We ran r²SCAN on Hf1 Re2 (space group Fd-3m) and found that its net spin moment is 0.00 μB/atom.
When BeSiO3 (space group R-3) is calculated with r²SCAN, the E$_{form}$ is -2.76 eV/atom.
When Nd3Cu3As4 (space group I-43d) is calculated with r²SCAN+rVV10, the volume per atom is 19.8 Å³ per atom.
When Al4 K1 Mn1 O9 Rb1 (space group Cmcm) is calculated with r²SCAN+U, the volume per atom is 11.8 Å³ per atom.
When CoNiP (space group Pnma) is calculated with r²SCAN, the E$_{form}$ is -0.44 eV/atom.
When double perovskite Sr$_2$MnReO$_6$ is calculated with r²SCAN, the net spin moment is 0.37 μB/atom. In experiments on Sr2MnReO6 (P21/c), the saturation moment per atom is 0.28 μB (double perovskite, 4.2 K, at 5 T).
When Hg1 K4 Li2 S4 (space group I4/mmm) is calculated with r²SCAN+rVV10, the E$_{form}$ is -1.22 eV/atom.
We ran r²SCAN0 on O2 Si1 (space group Pn-3m) and found that its net spin moment is 0.00 μB/atom.
When Pt1 Rh2 (space group C2/m) is calculated with GGA-PBEsol, the volume per atom is 14.0 Å³ per atom.
When Gd3Sc2Sn3 (space group P63/mcm) is calculated with r²SCAN, the net spin moment is 2.99 μB/atom.
We ran r²SCAN on C5 Sc1 Ta1 Ti3 (space group R3m) and found that its density is 6.61 g/cc, its E$_{hull}$ (compound itself excluded from the hull) is 44 meV atom⁻¹, its cohesive energy is 7.29 eV/atom and its density of states at the Fermi level is 0.14 per eV per atom.
When N2 S1 Th2 (space group P-3m1) is calculated with HSE, the net spin moment is 0.00 μB/atom.